Simulation summary

Formula  Space group  Case  Theory  Bader charge of I [e]  Bader volume of I [Å³]
TiSi2 (titanium disilicide)  #70  interstitial iodine, most stable configuration, I on the site of a displaced Si atom, 5 Ti and 10 Si neighboring I, host Si left off lattice positions  r²SCAN  -0.65  22.3